DFT results

Compound & Space group & Method & Result \\
\hline
CrPSeS₃ & C2/m & r2SCAN+rVV10 & mean Bader charge on chromium atoms 1.36 e; mean Bader charge on phosphorus atoms 1.33 e; mean Bader charge on selenium atoms -0.49 e; mean Bader charge on sulfur atoms -0.73 e \\
HfZrB₃ & Cmcm & r2SCAN & mean Bader charge on hafnium atoms 1.28 e; mean Bader charge on zirconium atoms 1.67 e; mean Bader charge on boron atoms -0.98 e \\
LaAuGa₄ & P2₁/m & r2SCAN & mean Bader charge on lanthanum atoms 1.42 e; mean Bader charge on gold atoms -1.24 e; mean Bader charge on gallium atoms -0.05 e \\
Dy₄Ir₇Ge₆ & Im-3m & r2SCAN & mean Bader charge on dysprosium atoms 1.70 e; mean Bader charge on iridium atoms -0.96 e; mean Bader charge on germanium atoms -0.01 e \\
Ni₁₃Ga₅ & C2/m & r2SCAN & mean Bader charge on nickel atoms -0.16 e; mean Bader charge on gallium atoms 0.40 e \\
Pt₂AgGe₄ & C2/m & r2SCAN & mean Bader charge on platinum atoms -0.99 e; mean Bader charge on silver atoms 0.05 e; mean Bader charge on germanium atoms 0.48 e \\
Ti₂Co₃Ge & P6₃/mmc & r2SCAN & mean Bader charge on titanium atoms 1.38 e; mean Bader charge on cobalt atoms -0.74 e; mean Bader charge on germanium atoms -0.54 e \\
Ca₂Mg₃Ag₂ & C2/m & r2SCAN & mean Bader charge on calcium atoms 1.32 e; mean Bader charge on magnesium atoms 0.91 e; mean Bader charge on silver atoms -2.69 e \\